{"compound": "tetragonal SiO2", "space_group": "I4_1/amd", "method": "LAK", "energy per atom referenced to the P6322 structure [meV/atom]": 272.9}